Simulation summary

r2SCAN meta-GGA gives Mg5Sn3Ge2P10 (space group Pna21) a crystallographic density D_x of 3.25 g/cc, an energy relative to competing phases of 6 meV/atom and a cohesive energy per atom of 3.40 eV/atom.